Task: estimate the G0W0 with the Bethe-Salpeter equation (from r2SCAN) result for Be2GeS4 in I-42m.
Answer: G0W0-BSE energy of the first direct exciton 4.09 eV and calculated exciton binding energy included in the optical gap 0.22 eV

Task: estimate the G0W0 with the Bethe-Salpeter equation (from r2SCAN) result for ordered Na0.5Li0.5MoOBrF4 in P-1.
Answer: G0W0-BSE energy of the first direct exciton 1.37 eV and lowest singlet exciton binding energy based on G0W0 quasiparticle energies 2.17 eV

Q: What does G0W0 with the Bethe-Salpeter equation (from r2SCAN) give for InPa3N6 in Cmc21?
A: The G0W0-BSE energy of the first direct exciton is 2.85 eV and the calculated exciton binding energy included in the optical gap is 0.16 eV.

Q: What does G0W0 with the Wannier-Mott model (from r2SCAN) give for GeSiB5 in Cm (remark: with the binding by the Wannier-Mott model)?
A: The G0W0-BSE energy of the first direct exciton is 2.68 eV.

Q: What does G0W0 with the Wannier-Mott model (from r2SCAN) give for Ga2AlP3 in P63mc (remark: with the binding by the Wannier-Mott model)?
A: The G0W0-BSE energy of the first direct exciton is 2.79 eV.

Task: estimate the G0W0 with the Wannier-Mott model (from r2SCAN) result for zinc-blende BeSe in F-43m (remark: with the binding by the Wannier-Mott model).
Answer: G0W0-BSE energy of the first direct exciton 5.99 eV

Task: estimate the G0W0 with the Bethe-Salpeter equation (from r2SCAN) result for BaTiO3 in Amm2.
Answer: G0W0-BSE energy of the first direct exciton 4.13 eV and calculated exciton binding energy included in the optical gap 0.35 eV

Q: What does G0W0 with the Bethe-Salpeter equation (from r2SCAN) give for Rb4Au3Br in P4/mmm?
A: The G0W0-BSE energy of the first direct exciton is 3.12 eV and the calculated exciton binding energy included in the optical gap is 0.35 eV.